According to HSE, B at the S position (BS) (next to 1 Ca and 3 Mo) in Chevrel phase CaMo₆S₈ (1 in 16) (remark: doubtful: it includes the strain energy of another functional's geometry) has an energy of substitution of 3.78 eV.

At the PET-OMat-S (machine-learned potential) level, Mn substituting for Pd (10-fold site) in Pd5S2 in P-1 (1 in 20) shows an energy of substitution of -0.53 eV.

According to r2SCAN+rVV10, Ni at the Co position (NiCo) in Mo₂IrCo in P4/mmm (1 in 8) has an energy of substitution of -0.24 eV.

According to GGA-PBEsol, Cd at the Ga position (Cd_Ga) (next to 8 Ir and 4 V) in VIr₄Ga₃ in C2/m (1 in 12) (remark: doubtful: it relaxed to a cell whose proportions differ from the given one's by over 8%) has an energy of substitution of 1.64 eV.

According to r²SCAN, K at the La position (KLa) (6-fold site) in La₃RuTe₂ in I4/mmm (1 in 15) has an energy of substitution of 1.61 eV.

At the SCAN+rVV10 level, P substituting for C (next to 1 Si, 2 Ti and 1 W) in WTi2SiC4 in Pm (1 in 16) (remark: doubtful: it includes the strain energy of another functional's geometry) shows an energy of substitution of 0.11 eV.

At the r²SCAN level, P at the Sb position (PSb) (next to 1 Al, 2 Ga and 1 In) in InGa₄AlSb₆ in P2 (1 in 24) shows an energy of substitution of -0.29 eV.

At the DFT-LDA level, N at the C position (NC) in Mo₄InGeC₂ in P6̄m2 (1 in 8) (remark: doubtful: it includes the strain energy of another functional's geometry) shows an energy of substitution of -0.73 eV.

At the BLYP level, Cd at the Sn position (CdSn) in L12 Pt₃Sn (1 in 8) (remark: doubtful: it includes the strain energy of another functional's geometry) shows an energy of substitution of 0.07 eV.

According to rev-vdW-DF2, I at the Te position (ITe) (6-fold site) in Te₄O₉ in R3̄ (1 in 8) has an energy of substitution of 2.98 eV.

At the GGA-PBEsol level, Sb at the Si position (Sb_Si) in V₄C₂Si in Cmcm (1 in 6) shows an energy of substitution of 2.07 eV.

According to HSE, Cu at the Pt position (CuPt) (next to 2 Mo, 6 Ni and 4 Pt) in MoPt₆Ni₅ in Cmmm (1 in 18) (remark: doubtful: it includes the strain energy of another functional's geometry) has an energy of substitution of 0.32 eV.

At the GGA-PBEsol level, Nb at the Al position (Nb_Al) in A15 V₃Al (1 in 8) shows an energy of substitution of 0.46 eV.

According to r²SCAN, Bi substituting for Se in CdHgSe2 in I-42d (1 in 16) has an energy of substitution of 2.03 eV.

At the HSE level, Mo at the Ta position (MoTa) in TiSi₃TaC₅ in P3m1 (1 in 4) (remark: doubtful: it includes the strain energy of another functional's geometry) shows an energy of substitution of 1.02 eV.

At the GGA-PBEsol level, N at the C position (NC) in UB₂C in R3̄m (1 in 6) shows an energy of substitution of -1.52 eV.